Computed values

monoclinic ordered In$_{0.5}$Ga$_{0.5}$Se in Cm, #8, isolated sheet, 2 layers | PBE+D3(BJ) | average nearest-neighbor distance: 2.531 Å | geometric thickness (center to center of the outermost atoms): 13.48 Å | average spacing between adjacent layers: 8.166 Å
BeGeAs2 in R3m, (11-20) surface, 9.7 Å film | DFT-PBE | average nearest-neighbor distance: 2.295 Å | extent of the slab's atomic coordinates along the surface normal: 8.178 Å | separation of the closest pair of atoms: 2.178 Å